PET-MAD-S 1.6 (machine-learned potential) predicts that a La atom occupying a Ta lattice site in S4TaW (space group P-6m2, hexagonal) (1 out of 4) (remark: doubtful: it includes the strain energy of another functional's geometry) has a substitutional energy of 2.0 eV.

PET-OMat-S (machine-learned potential) predicts that Nb substituting for Si in stishovite (SiO2) (space group P42/mnm) (1 in 8) has a substitutional energy of 2.9 eV.

SevenNet-l3i5 (machine-learned potential) gives a C atom occupying a Si lattice site (site 1 of 2) in ordered Ge0.75Si0.25 (space group P3m1, trigonal) (1 out of 8) a substitutional energy of 2.5 eV.

DFT-PBE predicts that Si substituting for As in Ga4AsSb3 (space group R3m) (1 in 4) has a substitutional energy of 1.0 eV.

MACE-MPA-0 (machine-learned potential) gives a P atom occupying an As lattice site in chalcopyrite magnesium silicon arsenide (1 out of 16) a substitutional energy of -0.2 eV.

DFT-PBEsol predicts that a Mn atom occupying a Li lattice site (next to 1 Cd, 10 Li and 3 Zn) in ordered Li3Cd0.5Zn0.5 (space group R-3m, rhombohedral) (1 out of 24) has a substitutional energy of 1.0 eV.

PBE+D3(BJ) gives a F atom occupying an O lattice site (site 3 of 3) in antimony pentoxide (Sb2O5) (space group Cmcm, orthorhombic) (1 out of 30) a substitutional energy of -0.4 eV.

DFT (LDA) predicts that Ge substituting for Si (site 4 of 4) in SnSi4C5 (space group P3m1) (1 in 16) (remark: doubtful: it includes the strain energy of another functional's geometry) has a substitutional energy of 1.2 eV.

PET-OMAD-S (machine-learned potential) predicts that a Ga atom occupying a Ge lattice site (site 1 of 3) in ordered Ge0.375Si0.625 (space group Pmm2, orthorhombic) (1 out of 12) has a substitutional energy of 0.2 eV.

DFT-PBEsol gives a Li atom occupying a Zn lattice site in ordered Mg0.8Zn0.2O (space group R-3m, rhombohedral) (1 out of 4) a substitutional energy of 0.3 eV.

DFT-PBE gives an Y atom occupying a Sc lattice site in NiAs-type scandium monotelluride (+1% biaxial strain in the (0001) plane, 1/18 doping) (remark: doubtful: it includes the strain energy of another functional's geometry) a substitutional energy of -0.2 eV.

MACE-MPA-0 (machine-learned potential) predicts that a Si atom occupying a Ga lattice site in calcite-type gallium borate (space group R-3c, rhombohedral) (1 out of 8) has a substitutional energy of -1.3 eV.

rev-vdW-DF2 predicts that a Sb atom occupying a W lattice site in NbSe2Te2W (space group P-6m2, hexagonal) (1 out of 4) has a substitutional energy of 2.0 eV.

MACE-MPA-0 (machine-learned potential) gives a Cl atom occupying a S lattice site in lithium thiogallate (LiGaS2) (space group I-42d, tetragonal) (1 out of 16) a substitutional energy of -0.2 eV.

PET-OMat-S (machine-learned potential) predicts that a vanadium atom occupying a Ti lattice site (next to 4 C and 2 N) in C3NTi4 (space group Pm-3m, cubic) (1 out of 16) has a substitutional energy of 1.1 eV.

DFT-PBE gives a Bi atom occupying a Se lattice site in Cd3S2Se (space group C2, monoclinic) (1 out of 4) a substitutional energy of 2.2 eV.

DFT-PBEsol predicts that a Ti atom occupying a Hf lattice site (next to 4 C and 2 N) in C3Hf4N (space group Pm-3m, cubic) (1 out of 16) has a substitutional energy of 0.6 eV.

DFT-r2SCAN gives a Cd atom occupying an Ag lattice site (site 2 of 4) in silver aluminum telluride (AgAlTe2) (space group Pm, monoclinic) (1 out of 8) (remark: doubtful: it includes the strain energy of another functional's geometry) a substitutional energy of -0.6 eV.

DFT-r2SCAN predicts that a Ga atom occupying a Pb lattice site in MgPbSeTe (space group R3m, rhombohedral) (1 out of 7) has a substitutional energy of 1.0 eV.

DFT-PBE gives a Sn atom occupying an Al lattice site in C11b Al2Fe (1 out of 18) (remark: doubtful: it includes the strain energy of another functional's geometry) a substitutional energy of 1.8 eV.

SevenNet-l3i5 (machine-learned potential) predicts that a vanadium atom occupying a Hf lattice site in Fe2Hf (space group Fd-3m, cubic) (1 out of 8) has a substitutional energy of 0.6 eV.

DFT-PBE predicts that a W atom occupying a Ta lattice site in anti-CdI2-type tantalum hemicarbide (1 out of 18) (remark: doubtful: it includes the strain energy of another functional's geometry) has a substitutional energy of 0.8 eV.

DFT-r2SCAN predicts that a N atom occupying a S lattice site in MoO2S2W (space group P-6m2, hexagonal) (1 out of 8) (remark: doubtful: it includes the strain energy of another functional's geometry) has a substitutional energy of 1.2 eV.

DFT-r2SCAN gives a Zr atom occupying a Hf lattice site in Al4BaHf (space group F-43m, cubic) (1 out of 4) (remark: doubtful: it includes the strain energy of another functional's geometry) a substitutional energy of -0.6 eV.

DFT-r2SCAN gives P substituting for N (site 1 of 3) in HfTi7N4 (space group Amm2) (1 in 8) a substitutional energy of 2.5 eV.

DFT-PBE predicts that a Cl atom occupying an O lattice site in antiperovskite OPbSr3 (1 out of 7) has a substitutional energy of 3.0 eV.

optB86b-vdW predicts that B substituting for Si (site 2 of 3) in W2Si3C5 (space group R3m) (1 in 12) (remark: doubtful: it includes the strain energy of another functional's geometry) has a substitutional energy of 1.3 eV.

DFT (LDA) gives a Te atom occupying a Sb lattice site in In3P2Sb (space group P3m1, trigonal) (+2% (0001) biaxial strain ({111} of the parent cubic lattice), 1 out of 4 replaced) (remark: doubtful: it includes the strain energy of another functional's geometry) a substitutional energy of -0.2 eV.

PET-MAD-S 1.6 (machine-learned potential) gives an Al atom occupying a Si lattice site (site 2 of 2) in 4H-silicon carbide (1 out of 16) a substitutional energy of 1.2 eV.

DFT (LDA) predicts that an As atom occupying a Te lattice site in Bi2ITe (space group R-3m, rhombohedral) (1 out of 8) (remark: doubtful) has a substitutional energy of 0.5 eV.

PET-OMat-S (machine-learned potential) predicts that an Al atom occupying a Ni lattice site in C15 Ni2Sc (1 out of 16) has a substitutional energy of -0.5 eV.

DFT (LDA) predicts that a Zn atom occupying a Li lattice site in layered α-lithium aluminate (1 out of 16) has a substitutional energy of 5.9 eV.